Simulation summary

amorphous InGaZnO4 generated with a cooling rate of 270 K/ps, O vacancy (charge +1; the missing O was bonded to 1 In, 1 Ga and 1 Zn; nearest metals Zn at 1.7 Å, Ga at 2.1 Å, In at 2.5 Å, Ga at 3.2 Å and Ga at 3.5 Å) by DFT-HSE06 (remark: not checked against measurements; a learned potential made the glass) => energy relative to the average of the two neighboring charge states (positive if this form is never stable) 0.89 eV